Simulation summary

Q: What does PBEsol ΔSCF on r2SCAN+rVV10 geometries give for an O atom (bonded to O and Si of the surface) of reacted atomic O (turned into HO2 (with OH from the slab, on Si)) on α-quartz SiO2(0001) with 9.7 geminal silanols per nm² (coverage 0.70 per nm²) (remark: its lab check passed, but had no case like this; other products may be lower; less sure, as electrons probably drifted into a level that the hole pulls down)?
A: The core-level O 1s binding energy (from the vacuum level of the adsorbate-free surface, calibrated to one measured line) is 539.19 eV and the core-level O 1s binding-energy shift (relative to the substrate's own line) is 1.21 eV.